PBEsol run on Pca2_1 Hf0.5Zr0.5O2:Si with 3.12% Si on the cation sublattice and 1.56% uncompensated O vacancies on the O sublattice, zero external stress, single Zr16Hf15SiO63 SQS cell, concerted ferroelectric switching via tetragonal geometry (remark: the same calculation in r2SCAN+rVV10 missed its lab check; real films switch at far lower fields) finished: intrinsic coercive field from the maximum slope of the switching path, forward = 9.7 MV/cm, intrinsic coercive field from max. dE/dP along the path, backward switching = 8.1 MV/cm
HSE06 on r2SCAN geometries run on InGaZnO4 in the amorphous state, Zn atom (bonded to 4 O; 3.67 Å from the defect) at interstitial H (charge -1; as H on metal; nearest metals Ga at 1.7 Å, Zn at 1.7 Å, Ga at 3.0 Å, In at 3.3 Å and Ga at 3.4 Å) (remark: such values missed their lab check; a learned potential made the glass; the structure isn't a minimum in HSE06; usually not the lowest form at this charge) finished: ⁶⁷Zn NMR quadrupolar coupling parameter C_Q = 31.5 MHz
PBEsol on rescaled r2SCAN geometries run on cubic iridium [Fm-3m], freestanding 1.09-nm-thick (110)-oriented thin film, 8 layers of atoms, upper face decorated with ordered chlorine adatoms at an areal density of 9.5 nm⁻² (remark: functionals differ widely on its moments) finished: maximum magnetic moment per atomic site = 0.00 Bohr magnetons
DD-r2SCAN run on α-quartz germanium oxide [P3121], O monovacancy, lowest-energy configuration for each charge state (remark: not checked against measurements) finished: P_min (q = +2, EF at VBM), lowest principal value of the elastic dipole tensor Pij (P > 0 for expansion) = -12.6 eV, middle principal elastic dipole moment at charge +2, Fermi level at VBM (sign convention: positive expands the crystal) = -0.6 eV, maximum principal elastic dipole, charge +2, EF − E_VBM = 0 (positive for expansion) = 3.1 eV
r2SCAN run on amorphous indium gallium oxide with an atomic In:Ga ratio of 1:1, O atom (bonded to 2 Ga; 2.83 Å from the defect) at interstitial H (charge -1; as a hydroxyl; nearest metals Ga at 2.3 Å, In at 2.5 Å, In at 2.8 Å, In at 3.1 Å and In at 3.4 Å) (remark: such values missed their lab check; a learned potential made the glass; metals trap two of the electrons, and in HSE06 such forms are almost never as stable as charge +1; includes a lasting rearrangement of the glass; the sign means little, as η is near 1) finished: nuclear quadrupole coupling constant C_Q of ¹⁷O = 5.23 MHz, asymmetry parameter η of the electric field gradient tensor = 0.97
DD-PBE0 on HSE06 geometries run on theta-aluminium oxide, interstitial H, charge 0, spin 1/2, about Cs symmetry, nucleus: Al with 4 O at 1.76 to 1.82 Å and 1 H at 1.98 Å, 1.98 Å from the atom with the most spin, mean of 2 alike (remark: this charge is never the stable one; the isotropic part lacks core polarization) finished: isotropic component of the aluminum-27 hyperfine interaction = -0.37 MHz, ²⁷Al anisotropic hyperfine constant b (A∥ = a + 2b) = 6.78 MHz
LAK ΔSCF on r2SCAN geometries run on m-HfO2(010) between two W(110) contacts (5.6 extra O/nm²), O atom (bonded to 4 Hf at 2.12 to 2.39 Å; 3.5 Å from the defect's centre; 4.1 Å into the monoclinic HfO2(010) from the electrode's outer plane) at N on O's site (1.7 Å into the monoclinic HfO2(010) from the electrode's outer plane) in a stack (remark: atoms' shifts narrowly missed their lab check; one small model of the interface; the shift's zero is unsure by a few tenths of an eV) finished: oxygen 1s core-electron binding energy relative to its average between 3 and 5.5 Å from the metal in defect-free monoclinic HfO2(010) = 0.38 eV
HSE06 run on monoclinic hafnium dioxide, Mo incorporated on the Hf sublattice, charge -1, spin 3/2, about C1 symmetry, nucleus: Hf with 7 O at 2.05 to 2.24 Å, 3.16 Å from the atom with the most spin finished: atomic spin population (Voronoi partitioning) = 0.003 electrons, net s-electron spin within the atom's projector augmented-wave sphere = 0.001 electrons, d contribution to the site's PAW-sphere spin magnetisation = 0.001 electrons
RPBE ΔSCF on r2SCAN+rVV10 geometries run on bare CoSi2(111), ending in a Si-Co-Si trilayer, surface Si atom (bonded to 3 Co and 3 Si, and to Al of the adsorbate; level with the adsorbate-free surface's top heavy atom) beside intact adsorbed AlEt3, coverage 0.91 per nm² (remark: its lab check passed, but had no case like this; at best metastable, as a reacted form is lower) finished: Si 2p3/2 core-level binding energy relative to EF (calibrated against one experimental peak) = 98.86 eV, Si 2p3/2 relative binding energy (substrate line set to zero) = -0.63 eV
rev-vdW-DF2 run on CH3CH2C adsorbed on the Si-terminated (10-11) surface of hexagonal MoSi2 finished: adsorbate net charge from Bader charge analysis = -1.67 e, work function change upon adsorption at one adsorbate per 1.07 nm² = -0.35 eV, highest harmonic vibrational frequency of the adsorbate = 3008 cm^-1
r2SCAN with semicore states run on amorphous mixed oxide of indium, gallium and zinc in the atomic proportions 1:3:2, O atom (bonded to 2 Ga and 1 Zn at 1.84 to 1.98 Å), pristine structure from quench run 4 (remark: such values missed their lab check; a learned potential made the glass) finished: nuclear quadrupole coupling constant C_Q of ¹⁷O = 5.99 MHz
PBEsol + Boltzmann transport run on NiAs-type IrSn [P63/mmc] (remark: the same calculation in r2SCAN missed its lab check) finished: electron mean free path in the a direction at 295 K, as the ρλ product over the electron-phonon resistivity = 12.8 nm, electron mean free path in the c direction at 295 K, as the ρλ product over the electron-phonon resistivity = 8.41 nm, electron mean free path along [100], weighted by contribution to the current, at 295 K = 13.4 nm, current-weighted electron mean free path along the c axis at 295 K = 10.5 nm
r2SCAN+rVV10 run on alpha-cristobalite SiO2 (101) surface carrying 4.9 × 10¹⁴ single silanols/cm², band of the symmetric Mo-Cl stretch of Cl bonded to Mo (one mode per cell) at the reacting site before the step O-MoCl4* + NH3 → O-MoCl3(NH2)* + HCl (earlier: MoCl5 binds at O-H and loses Cl as HCl), A_cell = 1.6 nm² finished: ⟨d⟩ of the stretching bonds = 2.253 Å, longitudinal interatomic force constant (Cartesian IFC) of the bond = 14.1 eV/Å²
a collision-limit estimate on CCSD(T)//PBE0-D3(BJ) run on the gas-phase reaction SnMe3(NHEt) → SnMe3 + NHEt (remark: not checked against measurements) finished: log₁₀ of the upper-bound high-pressure-limit rate coefficient in s⁻¹ at 200 °C = -14.0, log₁₀ of the upper-bound high-pressure-limit rate coefficient in s⁻¹ at 300 °C = -8.3, log₁₀ of the upper-bound high-pressure-limit rate coefficient in s⁻¹ at 400 °C = -4.2
HSE06 run on an O vacancy near the interface of amorphous HfO2 on amorphous InGaZnO4, 0.0 Å into the amorphous HfO2 from interface 1, at a site bonded to 2 Hf + 1 In + 1 Zn (remark: one site in one model) finished: net spin magnetic moment in charge state +2 = 0.00 Bohr magnetons, shortest distance between neighbouring atoms across the vacancy, Zn-Hf, charge state +2 = 3.15 Å
PBE0-D3(BJ)/SMD//B3LYP-D4 run on HF-mediated hydrolytic cleavage of the Si–F bond of SiH3-F in water, associative pathway, 3 additional explicit waters, etchant concentration 1 mol/L (remark: this method missed its lab check; no saddle was found, so a constrained structure stands in for it) finished: free energy of the Si–O bond-forming transition state TS1 relative to the isolated reactants at 25 °C = 27.3 kJ/mol
LDA run on anatase cell of 8 TiO2 units in which scandium replaces 1 of the titanium atoms and chlorine replaces 1 of the oxygen atoms, minimum-energy arrangement among those tried, cell and ions relaxed to zero stress, Cm, a ≤ b along the undistorted anatase axes, single-domain state, fixed cell, 0 K (remark: the same calculation in r2SCAN+rVV10 missed its lab check; a very soft mode makes the permittivity uncertain along one axis; functionals give different space groups; the cell is polar, so this may be a frozen ferroelectric's response) finished: lowest principal value of the static dielectric constant κ = 23.6, intermediate principal component of the diagonalized static dielectric tensor = 43.6, largest principal static dielectric constant = 143
transition-state theory on HSE06-D3(BJ)//r2SCAN+rVV10 with a ωB97M-V cluster correction run on Si(110), with one H on each top Si atom, etch step (*Si)(*SiH)SiF2 + HF(g) + NH3(g) → (*Si)SiF3 + *SiH2 + NH3(g) (HF breaking the Si-Si chain bond, with NH3 as the proton's relay; once the site has reacted with 1 HF), 1.25 nm² cell (remark: r2SCAN+rVV10 missed its lab check on barriers) finished: log10 of the rate constant of crossing the barrier in s⁻¹ (from an intermediate, 25 °C) = 1.6, log10 of the rate constant of crossing the barrier in s⁻¹ (from an intermediate, 250 °C) = 6.6, log10 of the rate constant of crossing the barrier in s⁻¹ (from an intermediate, 600 °C) = 9.4
B3LYP-D4/C-PCM run on third intermediate in the aqueous cleavage of the Si-Ge bond of Si(GeH3)2F-GeH3 (a cluster model of SiGe) by F⁻, 3 further explicit waters, etchant at 1 mol/L, associative path; at this point: with the bond broken and a new group on the center finished: silicon–germanium separation along the bond to the leaving group = 5.700 Å, length of the new Si-O bond = 2.075 Å, angle between the newly formed bond and the leaving-group bond = 43 degrees
PBE0-D3(BJ)/SMD//B3LYP-D4 with no outer waters and a literature proton hydration energy run on [Ir(H2O)6]3+ = [Ir(OH)(H2O)5]2+ + H+ (aqueous) (remark: the same calculation in ωB97M-V/SMD missed its lab check; the method's mean absolute error on like measurements is 4.1 log units) finished: acid dissociation constant (pKa) at 25 °C = -1.5
r2SCAN with HSE06 band edges run on rutile TiO2 [P42/mnm], interstitial As (remark: a lower state may be missing; a further charge may be stable) finished: lowest stable defect charge state = 0.00 e
transition-state theory on optB88-vdW//r2SCAN+rVV10 run on amorphous Si3N4 with 4.3 NH2 and 4.3 NH per nm², (tert-butylimido)tris(dimethylamido)tantalum adsorbed, 1.16 nm² cell (remark: not checked against measurements; crowded by its periodic images; one patch of a glass that a learned potential made; the slab has a lower form) finished: Arrhenius Ea for molecular desorption at 250 °C = 1.25 eV, log10 of the molecular desorption rate constant in s⁻¹ at 150 °C = 4.4, log10 of the molecular desorption rate constant in s⁻¹ at 250 °C = 7.3, log10 of the molecular desorption rate constant in s⁻¹ at 350 °C = 9.2, log10 of the molecular desorption rate constant in s⁻¹ at 450 °C = 10.6
rev-vdW-DF2 run on Ru(acac)3 adsorbed on bare Ru(0001), molecular adsorbate, areal density 0.63 nm⁻² (remark: the same calculation in r2SCAN+rVV10 missed its lab check; partly dissociated, with a bond stretched by over 18%) finished: adsorption energy (negative if bound) = -3.74 eV
r2SCAN+rVV10 run on lone Hf atom on a substrate-free pristine 1H-MoS2 single layer, adsorption site, 81-atom periodic sheet finished: highest occupied molecular orbital (HOMO) energy with respect to the vacuum on the atom's side of the sheet = -4.42 eV, lowest unoccupied eigenvalue aligned to the electrostatic vacuum potential on the atom's side = -4.08 eV